Simulation summary

According to mBEEF, a 2D form of AlGeTe3 has an electron affinity (EA) of 4.11 eV.